r²SCAN+rVV10 run on Ir(111)-(2×2) with 0.25 ML of O in fcc sites, surface Ir atom (bonded to 9 Ir, and to C of the adsorbate; 1.1 Å below the adsorbate-free surface's top heavy atom; one of 2 alike) beside intact adsorbed MgCp2, coverage 0.98 × 10¹⁴ cm⁻² (remark: partly dissociated, with a bond stretched by over 18%) finished: shortest bond length Ir-Ir = 2.71 Å, longest bond length Ir-Ir = 2.81 Å, bond length Ir-C (to the adsorbate) = 2.30 Å